orthorhombic TiS3 (Cmcm) was studied in r2SCAN+rVV10 (remark: has imaginary modes), where its most negative vibrational frequency of the lattice equals -21 cm⁻¹ and its highest phonon frequency ω_max equals 578 cm⁻¹.
Mobile electrons in tetragonal PrBi2O4I (P4/mmm) was studied in HSE06 hybrid DFT, where its Seebeck coefficient (1e+18 cm⁻³ doping, 300 K) equals -321 μV K⁻¹, its Seebeck coefficient (1e+19 cm⁻³ doping, 300 K) equals -142 μV K⁻¹ and its Seebeck coefficient (1e+20 cm⁻³ doping, 300 K) equals -40 μV K⁻¹.
alpha-SmB3O6 was studied in r2SCAN meta-GGA, where its electronic contribution to the dielectric constant equals 3.15, its ε_ionic equals 5.31, its index of refraction (n) equals 1.78, its Δn equals 0.088, its reflectance in the transparent region below the gap equals 0.078 and its electronic polarizability α_e equals 9.87 Å³ per formula unit.
B2 NiSi (Pm-3m) was studied in r2SCAN meta-GGA, where its median phonon energy weighted by contribution to the resistivity at 77 K equals 11 meV.